Computed values

DD-PBE0 on HSE06 geometries predicts that gallium on the silicon site next to nitrogen on the oxygen site in α-quartz SiO₂ (P3₂21, No. 154) (charge -1, spin 1/2, about C1 symmetry, nucleus: O with 2 Si at 1.60 to 1.62 Å, 2.68 Å from the atom with the most spin) has an isotropic ¹⁷O hyperfine coupling a of -4.05 MHz, an axial ¹⁷O hyperfine coupling b (A∥ = a + 2b) of -1.20 MHz, a quadrupole coupling eQVzz/h of ¹⁷O of -5.37 MHz and a net spin on the atom (in its Voronoi cell) of 0.005 electrons.
PBEsol on HSE06 geometries predicts that an interstitial ruthenium atom in monoclinic HfO₂ (charge +3, spin 1/2, about Ci symmetry, nucleus: O with 3 Hf at 2.06 to 2.08 Å, 3.7 Å from the atom with the most spin, mean of 2 alike) has an isotropic ¹⁷O hyperfine coupling a of -0.96 MHz, an axial ¹⁷O hyperfine coupling b (A∥ = a + 2b) of -1.21 MHz, a quadrupole coupling eQVzz/h of ¹⁷O of -0.59 MHz and a net spin on the atom (in its Voronoi cell) of 0.006 electrons.